Relaxed structures from a DFT study of TiCpCl3 adsorbed on Al-terminated Al3Ti(110) precovered with 8.6 Cl per nm²

They can include metastable forms and reference structures, such as a clean host or a free molecule. Learned potentials proposed many of the starting structures, and made any amorphous part.

A slab (Al66C5Cl15H5Ti19), relaxed in rev-vdW-DF2 with the first 48 atoms held:
110
Lattice="10.842 0 0 -2.7105 12.9145 0 0 0 30" pbc="T T F"
Al 1.355 2.152 6
Al 4.066 2.152 6
Al 6.776 2.152 6
Al 9.487 2.152 6
Al -1.355 6.457 6
Al 1.355 6.457 6
Al 4.066 6.457 6
Al 6.776 6.457 6
Al -1.355 10.762 6
Al 1.355 10.762 6
Al 4.066 10.762 6
Al 6.776 10.762 6
Al 0 0 7.355
Ti 2.711 0 7.355
Al 5.421 0 7.355
Ti 8.132 0 7.355
Ti 0 4.305 7.355
Al 2.71 4.305 7.355
Ti 5.421 4.305 7.355
Al 8.132 4.305 7.355
Al 0 8.61 7.355
Ti 2.711 8.61 7.355
Al 5.421 8.61 7.355
Ti 8.131 8.61 7.355
Al 1.355 2.152 8.71
Al 4.066 2.152 8.71
Al 6.776 2.152 8.71
Al 9.487 2.152 8.71
Al -1.355 6.457 8.71
Al 1.355 6.457 8.71
Al 4.066 6.457 8.71
Al 6.776 6.457 8.71
Al -1.355 10.762 8.71
Al 1.355 10.762 8.71
Al 4.066 10.762 8.71
Al 6.776 10.762 8.71
Ti 0 0 10.066
Al 2.711 0 10.066
Ti 5.421 0 10.066
Al 8.132 0 10.066
Al 0 4.305 10.066
Ti 2.71 4.305 10.066
Al 5.421 4.305 10.066
Ti 8.132 4.305 10.066
Ti 0 8.61 10.066
Al 2.711 8.61 10.066
Ti 5.421 8.61 10.066
Al 8.131 8.61 10.066
Al 1.363 6.446 11.347
Al -1.39 10.757 11.331
Al 6.754 2.183 11.409
Al 4.055 6.432 11.358
Al 6.765 6.474 11.425
Al 9.477 6.483 11.374
Al 6.788 10.752 11.416
Al 1.371 2.153 11.503
Al 4.073 2.154 11.462
Al 9.464 2.18 11.49
Al 1.333 10.735 11.484
Al 4.092 10.742 11.511
Ti -0.017 4.349 12.749
Al 5.444 0.007 12.796
Ti 8.166 0.04 12.787
Ti 5.392 4.318 12.787
Al 2.691 4.427 12.756
Al 8.09 4.429 12.843
Al 0.002 8.424 12.827
Ti 2.696 8.584 12.764
Ti 8.145 8.597 12.807
Al -2.679 12.86 12.822
Ti 0.013 12.863 12.822
Al 5.419 8.512 12.868
Al -1.011 10.663 13.83
Al 7.038 2.212 14.04
Al 3.382 2.185 14.1
Al 1.326 6.4 14.065
Al 9.483 6.424 14.096
Al 4.065 6.472 14.076
Al 6.474 10.711 14.053
Al 6.779 6.476 14.22
Al 9.42 1.228 14.8
Cl -0.044 3.12 14.804
Al 1.325 11.784 14.865
Cl 2.438 9.755 14.963
Al 4.411 12.19 14.965
Cl 5.237 3.194 15.179
Al 1.718 0.345 15.305
Cl 8.346 9.76 15.344
Cl 2.686 6.165 15.975
Cl 8.064 2.46 16.249
Cl 5.393 10.516 16.221
Cl 2.534 2.198 16.405
Cl 6.236 6.572 16.362
Cl 2.902 12.764 16.514
Cl 10.601 0.257 16.557
Cl -1.103 6.215 16.63
Cl -0.048 11.684 16.822
H 7.695 8.335 17.798
Cl 1.14 8.604 18.048
Ti -0.448 7.166 18.638
C 8.245 8.172 18.721
H -1.396 10.04 18.951
H 7.625 6.091 19.255
C -1.683 9.062 19.329
Cl 0.656 5.463 19.546
C 8.205 6.979 19.496
C -1.146 8.421 20.479
C 9.091 7.14 20.59
H -0.379 8.827 21.135
H 9.31 6.396 21.35

A slab (Al66C5Cl15H5Ti19), relaxed in rev-vdW-DF2 with the first 48 atoms held:
110
Lattice="10.842 0 0 -2.7105 12.9145 0 0 0 30" pbc="T T F"
Al 1.355 2.152 6
Al 4.066 2.152 6
Al 6.776 2.152 6
Al 9.487 2.152 6
Al -1.355 6.457 6
Al 1.355 6.457 6
Al 4.066 6.457 6
Al 6.776 6.457 6
Al -1.355 10.762 6
Al 1.355 10.762 6
Al 4.066 10.762 6
Al 6.776 10.762 6
Al 0 0 7.355
Ti 2.711 0 7.355
Al 5.421 0 7.355
Ti 8.132 0 7.355
Ti 0 4.305 7.355
Al 2.71 4.305 7.355
Ti 5.421 4.305 7.355
Al 8.132 4.305 7.355
Al 0 8.61 7.355
Ti 2.711 8.61 7.355
Al 5.421 8.61 7.355
Ti 8.131 8.61 7.355
Al 1.355 2.152 8.71
Al 4.066 2.152 8.71
Al 6.776 2.152 8.71
Al 9.487 2.152 8.71
Al -1.355 6.457 8.71
Al 1.355 6.457 8.71
Al 4.066 6.457 8.71
Al 6.776 6.457 8.71
Al -1.355 10.762 8.71
Al 1.355 10.762 8.71
Al 4.066 10.762 8.71
Al 6.776 10.762 8.71
Ti 0 0 10.066
Al 2.711 0 10.066
Ti 5.421 0 10.066
Al 8.132 0 10.066
Al 0 4.305 10.066
Ti 2.71 4.305 10.066
Al 5.421 4.305 10.066
Ti 8.132 4.305 10.066
Ti 0 8.61 10.066
Al 2.711 8.61 10.066
Ti 5.421 8.61 10.066
Al 8.131 8.61 10.066
Al 4.057 2.164 11.377
Al 6.784 2.159 11.384
Al 4.079 6.422 11.385
Al 6.769 6.435 11.422
Al 1.362 6.468 11.401
Al 9.469 6.486 11.372
Al -1.357 10.749 11.415
Al 6.815 10.762 11.352
Al 1.37 2.178 11.515
Al 9.48 2.174 11.507
Al 1.336 10.734 11.515
Al 4.104 10.741 11.491
Ti -0.002 4.378 12.708
Ti 2.713 0.01 12.767
Ti 8.13 0.031 12.786
Ti 5.423 4.27 12.836
Al 2.712 4.389 12.845
Al 8.123 4.37 12.82
Al 5.439 8.479 12.836
Ti 2.721 8.594 12.765
Ti 8.127 8.63 12.789
Al 2.717 12.906 12.795
Al 8.132 12.866 12.804
Al 0.002 8.515 12.896
Al 6.418 10.772 13.881
Al 4.023 2.169 14.038
Al 3.977 6.573 14.023
Al 6.847 2.179 14.061
Al -1.292 6.368 14.08
Al -1.094 10.756 14.069
Al 1.363 6.427 14.246
Al 6.904 6.507 14.158
Al 1.602 1.155 14.83
Cl -0.009 3.078 14.811
Cl 2.824 10.053 14.847
Al 9.299 1.153 14.875
Al 1.168 11.934 14.892
Al 4.339 12.089 15.074
Cl 7.931 9.813 15.319
Cl 5.301 5.177 15.364
Cl 8.402 6.323 16.082
Cl 2.986 2.546 16.152
Cl 7.853 2.469 16.215
Cl -0.037 10.601 16.315
Cl 1.378 6.343 16.446
Cl 0.098 0.453 16.472
Cl 2.507 12.886 16.47
Cl 5.071 8.213 16.551
Cl 5.413 11.623 16.925
H 2.439 8.654 17.872
Ti 5.257 7.876 18.774
C 2.981 8.555 18.809
Cl 5.786 5.716 18.9
H 3.914 10.571 19.073
Cl 7.144 8.954 19.244
H 2.665 6.402 19.311
C 3.747 9.564 19.45
C 3.094 7.367 19.572
C 4.323 9.002 20.619
C 3.925 7.642 20.692
H 4.991 9.511 21.307
H 4.237 6.923 21.444

A slab (Al66C5Cl15H5Ti19), relaxed in rev-vdW-DF2 with the first 48 atoms held:
110
Lattice="10.842 0 0 -2.7105 12.9145 0 0 0 30" pbc="T T F"
Al 1.355 2.152 6
Al 4.066 2.152 6
Al 6.776 2.152 6
Al 9.487 2.152 6
Al -1.355 6.457 6
Al 1.355 6.457 6
Al 4.066 6.457 6
Al 6.776 6.457 6
Al -1.355 10.762 6
Al 1.355 10.762 6
Al 4.066 10.762 6
Al 6.776 10.762 6
Al 0 0 7.355
Ti 2.711 0 7.355
Al 5.421 0 7.355
Ti 8.132 0 7.355
Ti 0 4.305 7.355
Al 2.71 4.305 7.355
Ti 5.421 4.305 7.355
Al 8.132 4.305 7.355
Al 0 8.61 7.355
Ti 2.711 8.61 7.355
Al 5.421 8.61 7.355
Ti 8.131 8.61 7.355
Al 1.355 2.152 8.71
Al 4.066 2.152 8.71
Al 6.776 2.152 8.71
Al 9.487 2.152 8.71
Al -1.355 6.457 8.71
Al 1.355 6.457 8.71
Al 4.066 6.457 8.71
Al 6.776 6.457 8.71
Al -1.355 10.762 8.71
Al 1.355 10.762 8.71
Al 4.066 10.762 8.71
Al 6.776 10.762 8.71
Ti 0 0 10.066
Al 2.711 0 10.066
Ti 5.421 0 10.066
Al 8.132 0 10.066
Al 0 4.305 10.066
Ti 2.71 4.305 10.066
Al 5.421 4.305 10.066
Ti 8.132 4.305 10.066
Ti 0 8.61 10.066
Al 2.711 8.61 10.066
Ti 5.421 8.61 10.066
Al 8.131 8.61 10.066
Al 4.098 2.159 11.335
Al 1.347 6.468 11.346
Al 6.764 2.162 11.42
Al 4.075 6.433 11.373
Al 6.789 6.44 11.421
Al -1.347 6.48 11.362
Al 6.799 10.732 11.406
Al 1.375 2.179 11.487
Al 9.462 2.172 11.511
Al 4.088 10.735 11.488
Al -1.365 10.76 11.459
Al 1.337 10.763 11.502
Ti 2.723 8.569 12.74
Ti 2.697 0.051 12.825
Al 5.389 0.054 12.821
Ti 0.012 4.334 12.766
Ti 5.407 4.317 12.804
Al 2.709 4.478 12.83
Al 0.015 8.482 12.763
Al 5.459 8.489 12.839
Ti 8.158 8.594 12.791
Ti 5.387 12.877 12.788
Al 8.109 12.908 12.798
Al 8.134 4.394 12.856
Al 3.74 2.245 13.843
Al 6.51 10.706 14.033
Al 7.066 2.209 14.065
Al 9.486 6.429 14.101
Al 1.385 6.506 14.058
Al 4.067 6.498 14.089
Al -0.686 10.727 14.09
Al 6.772 6.422 14.203
Cl 2.749 9.815 14.79
Al 4.137 11.705 14.808
Al 1.388 1.139 14.87
Al 9.146 0.736 14.962
Cl 0.279 3.167 14.973
Cl 8.3 9.719 15.187
Al 0.981 12.563 15.31
Cl 5.211 3.168 15.352
Cl 0.066 6.768 16.002
Cl 8.16 2.395 16.216
Cl 7.423 6.205 16.303
Cl 5.479 10.488 16.278
Cl 0.166 10.709 16.424
Cl 10.645 0.148 16.513
Cl 4.062 7.037 16.518
Cl 2.94 12.661 16.561
Cl 2.749 1.224 16.817
Cl 2.075 4.451 17.845
H 1.761 8.608 17.907
Ti 3.405 6.097 18.521
C 2.142 8.095 18.788
H 4.176 8.998 19.037
Cl 5.246 5.074 19.225
H 0.511 6.646 19.259
C 3.418 8.301 19.387
C 1.484 7.065 19.5
C 2.354 6.621 20.534
C 3.542 7.4 20.472
H 4.413 7.284 21.11
H 2.159 5.806 21.227

A slab (Al66C5Cl15H5Ti19), relaxed in rev-vdW-DF2 with the first 48 atoms held:
110
Lattice="10.842 0 0 -2.7105 12.9145 0 0 0 30" pbc="T T F"
Al 1.355 2.152 6
Al 4.066 2.152 6
Al 6.776 2.152 6
Al 9.487 2.152 6
Al -1.355 6.457 6
Al 1.355 6.457 6
Al 4.066 6.457 6
Al 6.776 6.457 6
Al -1.355 10.762 6
Al 1.355 10.762 6
Al 4.066 10.762 6
Al 6.776 10.762 6
Al 0 0 7.355
Ti 2.711 0 7.355
Al 5.421 0 7.355
Ti 8.132 0 7.355
Ti 0 4.305 7.355
Al 2.71 4.305 7.355
Ti 5.421 4.305 7.355
Al 8.132 4.305 7.355
Al 0 8.61 7.355
Ti 2.711 8.61 7.355
Al 5.421 8.61 7.355
Ti 8.131 8.61 7.355
Al 1.355 2.152 8.71
Al 4.066 2.152 8.71
Al 6.776 2.152 8.71
Al 9.487 2.152 8.71
Al -1.355 6.457 8.71
Al 1.355 6.457 8.71
Al 4.066 6.457 8.71
Al 6.776 6.457 8.71
Al -1.355 10.762 8.71
Al 1.355 10.762 8.71
Al 4.066 10.762 8.71
Al 6.776 10.762 8.71
Ti 0 0 10.066
Al 2.711 0 10.066
Ti 5.421 0 10.066
Al 8.132 0 10.066
Al 0 4.305 10.066
Ti 2.71 4.305 10.066
Al 5.421 4.305 10.066
Ti 8.132 4.305 10.066
Ti 0 8.61 10.066
Al 2.711 8.61 10.066
Ti 5.421 8.61 10.066
Al 8.131 8.61 10.066
Al 1.382 6.46 11.344
Al 6.811 10.768 11.333
Al 6.781 2.148 11.393
Al 4.06 2.167 11.378
Al 4.075 6.417 11.387
Al 6.773 6.436 11.377
Al -1.357 6.494 11.422
Al -1.371 10.765 11.421
Al 1.368 2.183 11.492
Al 9.473 2.17 11.523
Al 1.321 10.734 11.502
Al 4.091 10.732 11.474
Ti 0.028 4.371 12.74
Ti 2.68 0.053 12.772
Ti 5.461 4.263 12.841
Al 2.758 4.387 12.803
Al 8.165 4.364 12.848
Al 5.418 8.434 12.835
Ti 2.723 8.612 12.775
Ti 8.118 8.629 12.804
Al 2.678 12.87 12.796
Ti 5.39 12.889 12.788
Al 8.1 12.904 12.841
Al -0.009 8.526 12.88
Al 6.423 10.717 13.833
Al 4.084 2.198 14.048
Al 1.322 6.458 14.038
Al 6.9 6.503 13.993
Al 6.955 2.141 14.064
Al 3.982 6.494 14.116
Al -1.045 10.749 14.059
Al -1.337 6.397 14.245
Al 1.528 1.369 14.752
Cl 0.111 3.226 14.863
Al 4.135 11.837 14.901
Cl 2.96 9.825 14.962
Al 1 12.217 14.977
Al 9.082 0.599 15.211
Cl 7.965 9.851 15.291
Cl 5.599 5.206 15.433
Cl 2.491 6.35 16.037
Cl 7.927 2.415 16.221
Cl 3.08 2.573 16.16
Cl 0.014 10.601 16.26
Cl -1.272 6.507 16.442
Cl 0.203 0.524 16.511
Cl 2.527 12.803 16.509
Cl 5.516 11.906 16.793
Cl 5.472 8.302 16.901
H 7.158 5.756 17.815
H 4.654 5.813 18.838
C 6.871 6.129 18.794
Cl 8.021 9.722 18.863
Ti 6.234 8.406 19.01
C 5.556 6.16 19.337
H 8.809 6.899 19.58
C 7.745 6.733 19.727
Cl 4.716 9.689 20.012
C 5.623 6.779 20.609
C 6.974 7.147 20.846
H 4.782 6.986 21.264
H 7.345 7.691 21.712

A slab (Al66C5Cl15H5Ti19), relaxed in rev-vdW-DF2 with the first 48 atoms held:
110
Lattice="10.842 0 0 -2.7105 12.9145 0 0 0 30" pbc="T T F"
Al 1.355 2.152 6
Al 4.066 2.152 6
Al 6.776 2.152 6
Al 9.487 2.152 6
Al -1.355 6.457 6
Al 1.355 6.457 6
Al 4.066 6.457 6
Al 6.776 6.457 6
Al -1.355 10.762 6
Al 1.355 10.762 6
Al 4.066 10.762 6
Al 6.776 10.762 6
Al 0 0 7.355
Ti 2.711 0 7.355
Al 5.421 0 7.355
Ti 8.132 0 7.355
Ti 0 4.305 7.355
Al 2.71 4.305 7.355
Ti 5.421 4.305 7.355
Al 8.132 4.305 7.355
Al 0 8.61 7.355
Ti 2.711 8.61 7.355
Al 5.421 8.61 7.355
Ti 8.131 8.61 7.355
Al 1.355 2.152 8.71
Al 4.066 2.152 8.71
Al 6.776 2.152 8.71
Al 9.487 2.152 8.71
Al -1.355 6.457 8.71
Al 1.355 6.457 8.71
Al 4.066 6.457 8.71
Al 6.776 6.457 8.71
Al -1.355 10.762 8.71
Al 1.355 10.762 8.71
Al 4.066 10.762 8.71
Al 6.776 10.762 8.71
Ti 0 0 10.066
Al 2.711 0 10.066
Ti 5.421 0 10.066
Al 8.132 0 10.066
Al 0 4.305 10.066
Ti 2.71 4.305 10.066
Al 5.421 4.305 10.066
Ti 8.132 4.305 10.066
Ti 0 8.61 10.066
Al 2.711 8.61 10.066
Ti 5.421 8.61 10.066
Al 8.131 8.61 10.066
Al 1.361 6.453 11.345
Al 4.089 2.162 11.373
Al 6.76 2.168 11.413
Al 4.065 6.425 11.355
Al -1.348 6.484 11.376
Al 6.779 6.455 11.44
Al 6.791 10.742 11.419
Al -1.382 10.751 11.386
Al 1.374 2.166 11.5
Al 9.461 2.173 11.515
Al 1.329 10.75 11.484
Al 4.089 10.744 11.491
Ti 2.716 8.577 12.735
Ti 2.7 0.003 12.823
Al 5.401 0.047 12.799
Ti 5.407 4.31 12.796
Ti 0.001 4.364 12.754
Al 2.705 4.434 12.777
Al 0.015 8.476 12.836
Ti 8.154 8.597 12.803
Ti 5.41 12.91 12.785
Al 8.134 12.863 12.801
Al 8.114 4.394 12.875
Al 5.439 8.508 12.861
Al 3.687 2.196 13.924
Al -0.995 10.728 13.957
Al 7.042 2.187 14.055
Al -1.331 6.414 14.084
Al 1.36 6.416 14.072
Al 4.096 6.474 14.059
Al 6.462 10.733 14.057
Al 6.795 6.454 14.261
Cl 0.049 2.94 14.805
Cl 2.624 9.927 14.782
Al 9.296 0.972 14.89
Al 4.219 11.922 14.891
Al 1.141 11.979 15.028
Al 1.554 0.951 15.054
Cl 5.243 3.21 15.28
Cl 8.219 9.749 15.265
Cl 2.784 6.287 16.001
Cl 8.074 2.32 16.308
Cl 5.384 10.547 16.296
Cl 6.607 6.472 16.448
Cl -0.672 7.298 16.408
Cl 10.684 0.122 16.496
Cl 2.813 12.772 16.494
Cl 2.57 1.961 16.744
Cl 0.066 10.926 16.652
H -0.907 4.382 16.992
C -0.777 4.642 18.039
H 1.448 4.626 18.271
C 0.464 4.762 18.715
H 7.967 5.009 18.715
Ti -0.53 6.908 18.682
C 9.027 4.955 18.952
Cl 1.364 7.947 19.169
Cl 8.702 8.216 19.458
C 0.193 5.147 20.054
C 9.627 5.266 20.201
H 0.936 5.355 20.819
H 9.102 5.584 21.098

A slab (Al66C5Cl15H5Ti19), relaxed in rev-vdW-DF2 with the first 48 atoms held:
110
Lattice="10.842 0 0 -2.7105 12.9145 0 0 0 30" pbc="T T F"
Al 1.355 2.152 6
Al 4.066 2.152 6
Al 6.776 2.152 6
Al 9.487 2.152 6
Al -1.355 6.457 6
Al 1.355 6.457 6
Al 4.066 6.457 6
Al 6.776 6.457 6
Al -1.355 10.762 6
Al 1.355 10.762 6
Al 4.066 10.762 6
Al 6.776 10.762 6
Al 0 0 7.355
Ti 2.711 0 7.355
Al 5.421 0 7.355
Ti 8.132 0 7.355
Ti 0 4.305 7.355
Al 2.71 4.305 7.355
Ti 5.421 4.305 7.355
Al 8.132 4.305 7.355
Al 0 8.61 7.355
Ti 2.711 8.61 7.355
Al 5.421 8.61 7.355
Ti 8.131 8.61 7.355
Al 1.355 2.152 8.71
Al 4.066 2.152 8.71
Al 6.776 2.152 8.71
Al 9.487 2.152 8.71
Al -1.355 6.457 8.71
Al 1.355 6.457 8.71
Al 4.066 6.457 8.71
Al 6.776 6.457 8.71
Al -1.355 10.762 8.71
Al 1.355 10.762 8.71
Al 4.066 10.762 8.71
Al 6.776 10.762 8.71
Ti 0 0 10.066
Al 2.711 0 10.066
Ti 5.421 0 10.066
Al 8.132 0 10.066
Al 0 4.305 10.066
Ti 2.71 4.305 10.066
Al 5.421 4.305 10.066
Ti 8.132 4.305 10.066
Ti 0 8.61 10.066
Al 2.711 8.61 10.066
Ti 5.421 8.61 10.066
Al 8.131 8.61 10.066
Al 4.056 2.158 11.394
Al 6.779 2.16 11.395
Al 4.05 6.425 11.372
Al -1.343 6.493 11.364
Al 1.363 6.46 11.375
Al 6.78 6.457 11.438
Al -1.373 10.743 11.401
Al 6.794 10.738 11.414
Al 1.364 2.166 11.498
Al 9.476 2.165 11.505
Al 1.329 10.741 11.479
Al 4.095 10.736 11.49
Ti 5.406 4.281 12.721
Ti 0.002 4.356 12.709
Ti 2.717 0.01 12.777
Al 5.421 0.005 12.803
Ti 8.13 0.008 12.775
Al 2.712 4.353 12.833
Al 0.007 8.469 12.813
Ti 2.711 8.589 12.771
Ti 8.14 8.597 12.795
Al 8.134 12.841 12.814
Al 8.107 4.327 12.87
Al 5.433 8.478 12.866
Al -0.98 10.726 14.01
Al 4.03 2.243 14.082
Al 6.768 2.224 14.078
Al 4.117 6.378 14.058
Al 9.433 6.389 14.061
Al 6.459 10.731 14.052
Al 1.325 6.394 14.197
Al 6.756 6.322 14.269
Al 9.256 1.14 14.839
Cl 0.009 3.05 14.806
Cl 2.705 9.911 14.788
Al 1.58 1.124 14.854
Al 4.269 12.013 14.928
Al 1.158 12.045 14.962
Cl 8.195 9.643 15.242
Cl 2.927 6.323 16.013
Cl -0.384 6.704 16.063
Cl 2.976 2.41 16.235
Cl 7.867 2.491 16.177
Cl -0.012 0.37 16.434
Cl 6.72 6.462 16.45
Cl 5.454 10.704 16.354
Cl 0.032 10.822 16.464
Cl 2.763 12.774 16.518
H 8.723 5.459 18.331
Cl 0.187 3.516 18.382
H 6.824 3.609 18.78
C 8.47 5.027 19.295
Cl 8.659 1.092 19.386
C 7.469 4.056 19.532
Ti 9.563 3.043 19.998
C 9.121 5.294 20.529
H -0.871 5.957 20.67
C 7.494 3.724 20.914
H 6.875 2.974 21.399
C 8.506 4.499 21.532
Cl 0.024 2.504 21.723
H 8.797 4.453 22.576

A slab (Al66Cl12Ti18), relaxed in rev-vdW-DF2 with the first 48 atoms held:
96
Lattice="10.842 0 0 -2.7105 12.9145 0 0 0 30" pbc="T T F"
Al 1.355 2.152 6
Al 4.066 2.152 6
Al 6.776 2.152 6
Al 9.487 2.152 6
Al -1.355 6.457 6
Al 1.355 6.457 6
Al 4.066 6.457 6
Al 6.776 6.457 6
Al -1.355 10.762 6
Al 1.355 10.762 6
Al 4.066 10.762 6
Al 6.776 10.762 6
Al 0 0 7.355
Ti 2.711 0 7.355
Al 5.421 0 7.355
Ti 8.132 0 7.355
Ti 0 4.305 7.355
Al 2.71 4.305 7.355
Ti 5.421 4.305 7.355
Al 8.132 4.305 7.355
Al 0 8.61 7.355
Ti 2.711 8.61 7.355
Al 5.421 8.61 7.355
Ti 8.131 8.61 7.355
Al 1.355 2.152 8.71
Al 4.066 2.152 8.71
Al 6.776 2.152 8.71
Al 9.487 2.152 8.71
Al -1.355 6.457 8.71
Al 1.355 6.457 8.71
Al 4.066 6.457 8.71
Al 6.776 6.457 8.71
Al -1.355 10.762 8.71
Al 1.355 10.762 8.71
Al 4.066 10.762 8.71
Al 6.776 10.762 8.71
Ti 0 0 10.066
Al 2.711 0 10.066
Ti 5.421 0 10.066
Al 8.132 0 10.066
Al 0 4.305 10.066
Ti 2.71 4.305 10.066
Al 5.421 4.305 10.066
Ti 8.132 4.305 10.066
Ti 0 8.61 10.066
Al 2.711 8.61 10.066
Ti 5.421 8.61 10.066
Al 8.131 8.61 10.066
Al 4.062 2.164 11.387
Al 6.783 2.163 11.385
Al 4.085 6.426 11.367
Al 6.767 6.446 11.421
Al 1.369 6.459 11.396
Al 9.467 6.476 11.371
Al -1.381 10.754 11.361
Al 6.788 10.752 11.409
Al 1.368 2.175 11.512
Al 9.476 2.172 11.507
Al 1.327 10.742 11.501
Al 4.094 10.741 11.498
Ti 0.002 4.367 12.707
Ti 2.724 0.025 12.787
Al 5.415 0.008 12.798
Ti 8.133 0.015 12.767
Ti 5.418 4.279 12.843
Al 8.116 4.357 12.829
Ti 2.72 8.594 12.753
Ti 8.15 8.624 12.788
Al -2.7 12.863 12.801
Al 2.717 4.378 12.854
Al 0.019 8.45 12.855
Al 5.457 8.535 12.859
Al -0.979 10.756 13.897
Al 3.977 6.581 13.977
Al 4.004 2.19 14.071
Al 6.816 2.185 14.065
Al -1.283 6.334 14.085
Al 6.917 6.505 14.137
Al 6.517 10.772 14.061
Al 1.366 6.398 14.239
Al 9.26 1.139 14.837
Cl 0.016 3.052 14.816
Cl 2.638 9.998 14.823
Al 1.568 1.13 14.865
Al 4.247 11.942 14.886
Al 1.116 12.014 15.043
Cl 8.321 9.753 15.273
Cl 5.281 5.43 15.513
Cl 8.452 6.329 16.093
Cl 2.995 2.415 16.237
Cl 7.873 2.486 16.186
Cl 5.481 10.611 16.288
Cl 1.475 6.396 16.418
Cl -0.036 0.397 16.46
Cl 2.866 12.837 16.473
Cl 0.086 11.138 16.767
